First-principles data

Fe1 Mo3 Ta4 in Pmmm, no. 47 by DFT-r2SCAN => dNN(Ta–Fe) 2.70 Å, dNN(Ta–Mo) 2.71 Å